{"formula": "monoclinic ordered Cd₀.₅Zn₀.₅As₂", "sg": "P2₁/c, monoclinic", "case": "(100) surface plane", "xc": "r²SCAN", "specific surface energy [J m-2]": 0.36}